Calculated properties

r2SCAN+rVV10 gives Cd3TeS2 [Fdd2] a cV(298 K) of 0.267 kJ/(kg K).